DFT results

Formula, Symmetry, Method, Result
Ta-V-W compound Ta2VW3, "P4/mmm, tetragonal", r²SCAN+SOC, density of states N(E) averaged over approximately E_F ± 0.2 eV 0.794 states/eV per atom
Ti-Mo-Pd compound Ti2MoPd, "P4/mmm, tetragonal", LDA, density of states N(E) averaged over approximately E_F ± 0.2 eV 0.666 states/eV per atom; mean Fermi velocity ⟨v_F⟩ 3.148 10⁵ m/s